Computed values

Re(0001) on orthorhombic perovskite-structured CaTiO3(100) was studied in r2SCAN+rVV10 (remark: this method failed a lab check: a work of adhesion's change between two substrates), where its ideal work of separation equals 1.52 J m-2, its interfacial work of adhesion (bounded above by 2γ of the metal) equals 1.52 J m-2 and its Young–Dupré contact angle equals 122 deg.

GaP(110) with a SrCN2(01-12) overlayer was studied in r2SCAN+rVV10, where its ideal work of separation equals 1.12 J m-2, its shortest distance across the interface equals 2.15 Å and its interface dipole Δ equals -2.74 eV.

Within r2SCAN+rVV10, PbZrO3(001) with an AgBr(100) overlayer is found to have an ideal work of separation of 0.960 J m-2, a shortest distance across the interface of 2.42 Å and an interface dipole Δ of 1.22 eV.

Within r2SCAN+rVV10, LaOBr(001) with a LiF(100) overlayer is found to have an ideal work of separation of 0.185 J m-2, a shortest distance across the interface of 2.86 Å and an interface dipole Δ of 0.164 eV.

Within r2SCAN+rVV10, GaSe(0001) [P63/mmc] with a HfSe2(0001) overlayer is found to have an ideal work of separation of 0.287 J m-2, a shortest distance across the interface of 3.86 Å and an interface dipole Δ of 0.0521 eV.

Ge(111) with a NiSb2(010) overlayer, lattice match 4 was studied in r2SCAN+rVV10 (remark: this method failed a lab check: work of separation), where its ideal work of separation equals 1.43 J m-2.

Within r2SCAN+rVV10, Cr(110) on CaTiO3(100) (orthorhombic perovskite structure) (remark: this method failed a lab check: a work of adhesion's change between two substrates) is found to have an ideal work of separation of 2.00 J m-2, an interfacial work of adhesion (bounded above by 2γ of the metal) of 2.00 J m-2 and a Young–Dupré contact angle of 111 deg.

Bi2O2Se(112) with a zinc-blende BN(110) overlayer was studied in r2SCAN+rVV10, where its ideal work of separation equals 0.386 J m-2, its shortest distance across the interface equals 2.31 Å and its interface dipole Δ equals 0.732 eV.

R-3m NaErS2(10-14) on Fm-3m LiF(100) was studied in r2SCAN+rVV10, where its ideal work of separation equals 0.425 J m-2, its shortest distance across the interface equals 2.38 Å and its interface dipole Δ equals 1.36 eV.

Within r2SCAN+rVV10, P4/mmm TiAl(101) on F-43m ZnSe(110), fit 2 (remark: this method failed a lab check: work of separation) is found to have an ideal work of separation of 1.53 J m-2.

V2O5(001) with a PrCuS2(001) overlayer was studied in r2SCAN+rVV10, where its ideal work of separation equals 0.808 J m-2, its shortest distance across the interface equals 2.39 Å and its interface dipole Δ equals -2.06 eV.

Within r2SCAN+rVV10, Al4CO4(010) with a WS2(0001) overlayer is found to have an ideal work of separation of 0.241 J m-2, a shortest distance across the interface of 2.99 Å and an interface dipole Δ of 0.0860 eV.

PtTe in bilayer form was studied in r2SCAN+rVV10 (remark: this method failed a lab check: work of separation), where its W_sep equals 0.709 J m-2.

Fm-3m PbS(100) on F-43m InAs(110), fit 2 was studied in r2SCAN+rVV10, where its ideal work of separation equals 0.581 J m-2, its shortest distance across the interface equals 2.61 Å and its interface dipole Δ equals -0.890 eV.

Within r2SCAN+rVV10, Hf(0001) on β-YF3-structured YF3(111) (remark: this method failed a lab check: a work of adhesion's change between two substrates) is found to have an ideal work of separation of 1.28 J m-2, an interfacial work of adhesion (bounded above by 2γ of the metal) of 1.28 J m-2 and a Young–Dupré contact angle of 114 deg.

Within r2SCAN+rVV10, GaF3(01-12) with a PdTe2(0001) overlayer (remark: this method failed a lab check: work of separation) is found to have an ideal work of separation of 0.269 J m-2.

bilayer ZrSe2 was studied in r2SCAN+rVV10 (remark: this method failed a lab check: work of separation), where its W_sep equals 0.289 J m-2.

Within r2SCAN+rVV10, SrCN2(11-20) with a RbF(100) overlayer is found to have an ideal work of separation of 0.507 J m-2, a shortest distance across the interface of 2.43 Å and an interface dipole Δ of -1.17 eV.

Within r2SCAN+rVV10, Pm-3n Nb3Pt(100) on Fd-3m ZnAl2S4(100) (remark: this method failed a lab check: work of separation) is found to have an ideal work of separation of 2.69 J m-2.

Within r2SCAN+rVV10, P63/mmc C(0001) on R-3c GaF3(0001) (remark: this method failed a lab check: work of separation) is found to have an ideal work of separation of 0.133 J m-2.

La2Si2O7(011) with a KF(100) overlayer was studied in r2SCAN+rVV10, where its ideal work of separation equals 0.687 J m-2, its shortest distance across the interface equals 2.41 Å and its interface dipole Δ equals -0.233 eV.

Within r2SCAN+rVV10, C2/m Ga2O3(100) on I-42d AgAlTe2(103) is found to have an ideal work of separation of 0.607 J m-2, a shortest distance across the interface of 1.78 Å and an interface dipole Δ of -0.862 eV.

P-31c Ti3O(0001) on F-43m AlSb(111)A, fit 2 was studied in r2SCAN+rVV10 (remark: this method failed a lab check: work of separation), where its ideal work of separation equals 2.69 J m-2.

ScAlO3(100) with a CuBr(110) overlayer was studied in r2SCAN+rVV10, where its ideal work of separation equals 0.751 J m-2, its shortest distance across the interface equals 1.87 Å and its interface dipole Δ equals 1.23 eV.